DFT results

scalar-relativistic r2SCAN predicts that an isolated Br⁰–Kr⁰ atom pair (lowest electronic state found, spin-unrestricted) has a total spin squared ⟨S²⟩ at an interatomic distance of 0.7 Å of 0.75, a total spin squared ⟨S²⟩ at an interatomic distance of 0.8 Å of 0.75, a total spin squared ⟨S²⟩ at an interatomic distance of 0.9 Å of 0.75, a total spin squared ⟨S²⟩ at an interatomic distance of 1 Å of 0.75, a total spin squared ⟨S²⟩ at an interatomic distance of 1.1 Å of 0.75 and a total spin squared ⟨S²⟩ at an interatomic distance of 1.2 Å of 0.75. scalar-relativistic r2SCAN gives an isolated S⁰–Xe⁰ atom pair (lowest electronic state found, spin-unrestricted) a total spin squared ⟨S²⟩ at an interatomic distance of 3.25 Å of 2.01. scalar-relativistic r2SCAN gives an isolated Li⁰–O⁰ atom pair (lowest electronic state found, spin-unrestricted) a total spin squared ⟨S²⟩ at an interatomic distance of 0.6 Å of 0.75, a total spin squared ⟨S²⟩ at an interatomic distance of 0.7 Å of 0.75, a total spin squared ⟨S²⟩ at an interatomic distance of 0.8 Å of 0.75, a total spin squared ⟨S²⟩ at an interatomic distance of 0.9 Å of 0.75, a total spin squared ⟨S²⟩ at an interatomic distance of 1 Å of 0.75 and a total spin squared ⟨S²⟩ at an interatomic distance of 1.1 Å of 0.76. scalar-relativistic r2SCAN gives an isolated Tc⁰–In⁰ atom pair (lowest electronic state found, spin-unrestricted) a total spin squared ⟨S²⟩ at an interatomic distance of 0.35 Å of 6.02, a total spin squared ⟨S²⟩ at an interatomic distance of 0.4 Å of 6.02, a total spin squared ⟨S²⟩ at an interatomic distance of 0.45 Å of 6.03, a total spin squared ⟨S²⟩ at an interatomic distance of 0.5 Å of 12.03, a total spin squared ⟨S²⟩ at an interatomic distance of 0.6 Å of 0.00 and a total spin squared ⟨S²⟩ at an interatomic distance of 0.7 Å of 0.00. scalar-relativistic r2SCAN gives an isolated pair of neutral Ne and Os atoms (lowest electronic state found, spin-unrestricted) a total spin squared ⟨S²⟩ at an interatomic distance of 0.6 Å of 2.09, a total spin squared ⟨S²⟩ at an interatomic distance of 0.7 Å of 2.05, a total spin squared ⟨S²⟩ at an interatomic distance of 0.8 Å of 2.02, a total spin squared ⟨S²⟩ at an interatomic distance of 0.9 Å of 2.01, a total spin squared ⟨S²⟩ at an interatomic distance of 1 Å of 2.03 and a total spin squared ⟨S²⟩ at an interatomic distance of 1.1 Å of 2.03. scalar-relativistic r2SCAN gives an isolated pair of neutral Mn and Hg atoms (lowest electronic state found, spin-unrestricted) a total spin squared ⟨S²⟩ at an interatomic distance of 2.2 Å of 8.78, a total spin squared ⟨S²⟩ at an interatomic distance of 2.4 Å of 8.78, a total spin squared ⟨S²⟩ at an interatomic distance of 2.6 Å of 8.78 and a total spin squared ⟨S²⟩ at an interatomic distance of 2.8 Å of 8.78. scalar-relativistic r2SCAN predicts that an isolated Be⁰–Mg⁰ atom pair (lowest electronic state found, spin-unrestricted) has a total spin squared ⟨S²⟩ at an interatomic distance of 2 Å of 2.04, a total spin squared ⟨S²⟩ at an interatomic distance of 2.2 Å of 0.49, a total spin squared ⟨S²⟩ at an interatomic distance of 2.4 Å of 0.42 and a total spin squared ⟨S²⟩ at an interatomic distance of 2.6 Å of 0.34. scalar-relativistic r2SCAN gives an isolated Tc⁰–Pt⁰ atom pair (lowest electronic state found, spin-unrestricted) a total spin squared ⟨S²⟩ at an interatomic distance of 0.4 Å of 3.78, a total spin squared ⟨S²⟩ at an interatomic distance of 0.45 Å of 3.75, a total spin squared ⟨S²⟩ at an interatomic distance of 0.5 Å of 3.75, a total spin squared ⟨S²⟩ at an interatomic distance of 0.6 Å of 3.77, a total spin squared ⟨S²⟩ at an interatomic distance of 0.7 Å of 8.76 and a total spin squared ⟨S²⟩ at an interatomic distance of 0.8 Å of 8.76. scalar-relativistic r2SCAN gives an isolated Si⁰–Ru⁰ atom pair (lowest electronic state found, spin-unrestricted) a total spin squared ⟨S²⟩ at an interatomic distance of 0.2 Å of 2.05, a total spin squared ⟨S²⟩ at an interatomic distance of 0.25 Å of 2.04, a total spin squared ⟨S²⟩ at an interatomic distance of 0.3 Å of 2.03, a total spin squared ⟨S²⟩ at an interatomic distance of 0.35 Å of 2.10, a total spin squared ⟨S²⟩ at an interatomic distance of 0.4 Å of 0.00 and a total spin squared ⟨S²⟩ at an interatomic distance of 0.45 Å of 0.00. scalar-relativistic r2SCAN gives an isolated pair of neutral Nb and W atoms (lowest electronic state found, spin-unrestricted) a total spin squared ⟨S²⟩ at an interatomic distance of 1.4 Å of 0.75, a total spin squared ⟨S²⟩ at an interatomic distance of 1.5 Å of 0.75, a total spin squared ⟨S²⟩ at an interatomic distance of 1.6 Å of 0.76, a total spin squared ⟨S²⟩ at an interatomic distance of 1.8 Å of 0.77 and a total spin squared ⟨S²⟩ at an interatomic distance of 2 Å of 1.41. scalar-relativistic r2SCAN gives an isolated pair of neutral Te and La atoms (lowest electronic state found, spin-unrestricted) a total spin squared ⟨S²⟩ at an interatomic distance of 0.35 Å of 3.76, a total spin squared ⟨S²⟩ at an interatomic distance of 0.4 Å of 0.75, a total spin squared ⟨S²⟩ at an interatomic distance of 0.45 Å of 0.75, a total spin squared ⟨S²⟩ at an interatomic distance of 0.5 Å of 0.76, a total spin squared ⟨S²⟩ at an interatomic distance of 0.6 Å of 3.76 and a total spin squared ⟨S²⟩ at an interatomic distance of 0.7 Å of 0.75. scalar-relativistic r2SCAN gives an isolated pair of neutral Cu and Kr atoms (lowest electronic state found, spin-unrestricted) a total spin squared ⟨S²⟩ at an interatomic distance of 0.6 Å of 0.76, a total spin squared ⟨S²⟩ at an interatomic distance of 0.7 Å of 0.77, a total spin squared ⟨S²⟩ at an interatomic distance of 0.8 Å of 0.75, a total spin squared ⟨S²⟩ at an interatomic distance of 0.9 Å of 0.75, a total spin squared ⟨S²⟩ at an interatomic distance of 1 Å of 0.75 and a total spin squared ⟨S²⟩ at an interatomic distance of 1.1 Å of 0.75. scalar-relativistic r2SCAN predicts that an isolated Ge⁰–Sr⁰ atom pair (lowest electronic state found, spin-unrestricted) has a total spin squared ⟨S²⟩ at an interatomic distance of 1.3 Å of 0.00, a total spin squared ⟨S²⟩ at an interatomic distance of 1.4 Å of 0.00, a total spin squared ⟨S²⟩ at an interatomic distance of 1.5 Å of 0.00, a total spin squared ⟨S²⟩ at an interatomic distance of 1.6 Å of 0.00, a total spin squared ⟨S²⟩ at an interatomic distance of 1.8 Å of 0.00 and a total spin squared ⟨S²⟩ at an interatomic distance of 2 Å of 0.00. scalar-relativistic r2SCAN predicts that an isolated pair of neutral Al and Ru atoms (lowest electronic state found, spin-unrestricted) has a total spin squared ⟨S²⟩ at an interatomic distance of 1.8 Å of 0.99 and a total spin squared ⟨S²⟩ at an interatomic distance of 2 Å of 1.23. scalar-relativistic r2SCAN predicts that an isolated Ba⁰–La⁰ atom pair (lowest electronic state found, spin-unrestricted) has a total spin squared ⟨S²⟩ at an interatomic distance of 0.35 Å of 3.76, a total spin squared ⟨S²⟩ at an interatomic distance of 0.4 Å of 3.75, a total spin squared ⟨S²⟩ at an interatomic distance of 0.45 Å of 0.75, a total spin squared ⟨S²⟩ at an interatomic distance of 0.5 Å of 0.75, a total spin squared ⟨S²⟩ at an interatomic distance of 0.6 Å of 0.75 and a total spin squared ⟨S²⟩ at an interatomic distance of 0.7 Å of 0.75. scalar-relativistic r2SCAN predicts that a system of two uncharged V atoms in free space (lowest electronic state found, spin-unrestricted) has a total spin squared ⟨S²⟩ at an interatomic distance of 1.1 Å of 0.00, a total spin squared ⟨S²⟩ at an interatomic distance of 1.2 Å of 0.00, a total spin squared ⟨S²⟩ at an interatomic distance of 1.3 Å of 2.00, a total spin squared ⟨S²⟩ at an interatomic distance of 1.4 Å of 2.00, a total spin squared ⟨S²⟩ at an interatomic distance of 1.5 Å of 2.00 and a total spin squared ⟨S²⟩ at an interatomic distance of 1.6 Å of 2.26.